DFT results

Formula; Symmetry; Theory; Result
orthorhombic BeBrCl; Ima2; r2SCAN+rVV10 shifted to the HSE06 gap; "a-axis refractive index at 589 nm 1.77; refractive index along the b axis at 589 nm 1.73; refractive index nc at 589 nm 1.73"
monoclinic Sr₃Rh₂Zn₄; C2/m; r2SCAN; volume 23.8 A^3/atom
monoclinic SrPt₂InGe; P2₁/m; r2SCAN; N(EF) with SOC 0.46 per eV per atom
tetragonal SrZn₂Al₆; P4/mmm; r2SCAN; "R at λ = 450 nm 77 %; R at λ = 550 nm 78 %; R at λ = 633 nm 76 %; R at λ = 650 nm 75 %"
monoclinic Sr₂Mg₃Pd₂; C2/m; r2SCAN; "Bader volume averaged over Sr sites 22.2 Å3; Bader volume averaged over Mg sites 14.1 Å3; Bader volume averaged over Pd sites 45.0 Å3"
Sc3IrO; R-3c; r2SCAN; "imaginary part of the dielectric constant due to interband transitions at 0.5 eV 33; imaginary part of the dielectric constant due to interband transitions at 0.75 eV 25; imaginary part of the dielectric constant due to interband transitions at 1 eV 22; imaginary part of the dielectric constant due to interband transitions at 1.25 eV 19; imaginary part of the dielectric constant due to interband transitions at 1.5 eV 12; imaginary part of the dielectric constant due to interband transitions at 2 eV 9.6"
monoclinic EuThPd₂; P2₁/m; r2SCAN; ΔHf -0.76 eV per atom
tetragonal Hf₂ZrTiN; P4/mmm; r2SCAN; "real permittivity ε′ at 633 nm -1.2; ε2 at 633 nm 16"